H₂S on alpha-Al₂O₃(11̄02) bearing 4.1 singly coordinated OH and 4.1 bridging OH per nm², non-dissociative adsorption, θ = 0.82 nm⁻² | ωB97M-V//r²SCAN+rVV10 (remark: not checked against measurements; at best metastable, as a reacted form is lower in r2SCAN+rVV10) | adsorbate binding energy Eb (more negative = stronger binding): -0.87 eV
adsorbed N₂ on a dried amorphous SiO₂ surface having strained, exposed Si atoms and 1.4 free OH groups per nm², non-dissociative adsorption, θ = 0.69 nm⁻² | HSE06-D3//r²SCAN+rVV10 (remark: the same calculation in r2SCAN+rVV10 missed its lab check; one small patch, and a learned potential made the glass; the surface is metastable, as it has a lower form) | adsorbate binding energy Eb (more negative = stronger binding): -0.22 eV
Si₂Cl₆ adsorbate on a bare silicon (100) substrate, p(2×2) buckled-dimer surface, non-dissociative adsorption, θ = 0.85 nm⁻² | rev-vdW-DF2//r²SCAN+rVV10 (remark: the same calculation in r2SCAN+rVV10 missed its lab check; at best metastable, as a reacted form is lower in r2SCAN+rVV10) | adsorbate binding energy Eb (more negative = stronger binding): -1.17 eV
CH₂CCHCCH* on Mo(111) | RPBE//rev-vdW-DF2 (remark: the same calculation in rev-vdW-DF2 missed its lab check) | adsorption energy ΔE_ads (exothermic negative): -3.68 eV | formation energy w.r.t. CH₄(g) + H₂(g): 5.97 eV
AlCl3 adsorbed on aminated monoclinic HfO2(001), with 3.8 bridging NH2 and 3.8 bridging OH per nm², coverage 0.95 per nm², intact | HSE06-D3//r²SCAN+rVV10 (remark: not checked against measurements; counts from the monomer, though the vapour can be largely dimers; the surface is metastable, as it has a lower form) | adsorbate binding energy Eb (more negative = stronger binding): -2.80 eV
acetic acid adsorbed on β-Si3N4(0001) with 6.0 NH2 and 6.0 NH per nm², coverage 0.67 per nm², intact | RPA+rSE@PBEsol//r²SCAN+rVV10 (remark: not checked against measurements) | adsorbate binding energy Eb (more negative = stronger binding): -0.67 eV